Computed values

With HSE06 on r2SCAN geometries, we obtain for an O atom (bonded to 1 In, 1 Ga and 1 Zn; 3.47 Å from the defect) at an O vacancy (charge +2; the missing O was bonded to 2 In and 1 Zn; nearest metals Zn at 2.8 Å, In at 2.9 Å, Zn at 3.2 Å, In at 3.3 Å and Ga at 3.6 Å) in amorphous InGaZnO4 of low density (5.53 g/cm³) (remark: such values missed their lab check; a learned potential made the glass) a quadrupole coupling C_Q of ¹⁷O of 3.81 MHz.
With r²SCAN, we obtain for an O atom (of a hydroxyl; neighbours Zn at 2.12 Å (which has 4 O), In at 2.22 Å (6 O), In at 2.38 Å (4 O); H at 0.975 Å; 0.98 Å from the defect) at interstitial H (charge -1; as a hydroxyl; nearest metals Zn at 2.7 Å, Ga at 2.7 Å, Zn at 2.7 Å, In at 2.8 Å and In at 3.0 Å) in amorphous In-Ga-Zn oxide (In:Ga:Zn = 4:2:3) (remark: such values missed their lab check; a learned potential made the glass; metals trap two of the electrons, and in HSE06 such forms are almost never as stable as charge +1; includes a lasting rearrangement of the glass) a quadrupole coupling C_Q of ¹⁷O of -5.48 MHz and a field-gradient asymmetry η of 0.59.
With HSE06 on r2SCAN geometries, we obtain for an O atom (bonded to 3 Ga and 1 Zn at 1.92 to 2.06 Å) in non-crystalline In–Ga–Zn oxide with [In]:[Ga]:[Zn] = 1:2:1 (defect-free, quenched sample 1) (remark: such values missed their lab check; a learned potential made the glass) a quadrupole coupling C_Q of ¹⁷O of 2.97 MHz.
With LAK on r2SCAN geometries, we obtain for an O atom (bonded to 1 In, 1 Ga and 1 Zn; 3.89 Å from the defect) at interstitial H (charge +1; as a hydroxyl; nearest metals Ga at 2.4 Å, In at 2.5 Å, Ga at 2.5 Å, Zn at 2.6 Å and Ga at 2.9 Å) in non-crystalline In–Ga–Zn oxide with [In]:[Ga]:[Zn] = 2:2:1 (remark: such values missed their lab check; a learned potential made the glass) a quadrupole coupling C_Q of ¹⁷O of 3.49 MHz.